DFT results

At the HSE06 with spin–orbit coupling level, hexagonal CdTe shows a Seebeck coefficient Sa of the undoped material at 900 K of -514 μV K⁻¹ and a thermoelectric power of the undoped crystal parallel to the c axis at 900 K of -562 μV K⁻¹.
According to r2SCAN with spin–orbit coupling, Cu2In2SiS6 (Cc, no. 9) (remark: The undoped crystal's own electrons and holes change the coefficient by 10 μV/K or more up to 10¹⁸ per cm³ at 600 K and up to 10¹⁹ at 900 K, and the second set's often at heavier doping and lower temperature too. Those values, of which some even have their sign reversed, hang on the gap, and on giving electrons and holes the same relaxation time. r2SCAN usually makes a gap too narrow. HSE06 gives these bands a gap of 1.69 eV) has an intrinsic S at 600 K of -561 μV K⁻¹ and an intrinsic S at 900 K of -392 μV K⁻¹.